DFT results

Compound, Space group, Theory, Remark, "Energy of mixing ΔE_mix (reference states: NaLiV2S4 and NaLiV2Se4, both in space group P-3m1) [meV atom⁻¹]"
Na2Li2V4SeS7, "Cm, No. 8", r²SCAN+D3(BJ), doubtful: it includes the strain energy of another functional's geometry, 4.627